cubic ZnAu$_3$ [Pm$\bar{3}$m] by PBEsol => density 16.76 g cm⁻³, mean nearest-neighbour distance 2.844 Å, lattice parameter along the a axis 4.021 Å, ⟨d⟩ from the Zn site to its 12 NNs 2.844 Å
rhombohedral VTaC$_2$ [R$\bar{3}$m] by PBEsol => density 10.68 g cm⁻³, mean nearest-neighbour distance 2.134 Å, lattice parameter along the a axis 3.055 Å, c lattice constant 14.77 Å, ⟨d⟩ from the V site to its 6 NNs 2.116 Å